Calculated properties

polar Pca2₁ phase of Hf0.5Zr0.5O2 with 6.25 cat.% Sc and compensating vacancies on 1.56% of O sites, (111) layer under equibiaxial strain of -2%, one Hf15Zr15Sc2O63 special quasi-random cell, domain-wall-free polarization reversal through the tetragonal phase
functional: HSE06 on r2SCAN+rVV10 geometries
remark: not checked against measurements
switching barrier: 28.7 meV per formula unit

Sc,Nb-codoped polar orthorhombic ZrO2 (Pca2₁) with 6.25% Sc and 6.25% Nb on the cation sites, zero pressure, single Zr28Sc2Nb2O64 SQS realization, uniform (no nucleation or domain walls) switching via Pbcm with through-plane O displacement past the cations
functional: LDA
remark: not checked against measurements
switching barrier: 124.1 meV per formula unit
energy of the reversed state relative to the start, with the dopants left in place: 0.6 meV per formula unit
spontaneous polarization (half the charge switched along c): 66.2 μC/cm²

polar Pca2₁ phase of HfO2 with 25 cat.% Zr, unstressed, one Hf24Zr8O64 SQS, +P to −P along the lowest unconstrained path located, 32 f.u. switched
functional: PBEsol
remark: not checked against measurements
switching barrier: 58.6 meV per formula unit

polar Pca2₁ phase of Hf0.5Zr0.5O2 with 6.25 cat.% Si, (111) layer under equibiaxial strain of -1%, one Hf15Zr15Si2O64 special quasi-random cell, domain-wall-free polarization reversal through the tetragonal phase
functional: r2SCAN+rVV10
remark: not checked against measurements; the path passes a structure below both polar states; the tetragonal structure is distorted
switching barrier: 19.6 meV per formula unit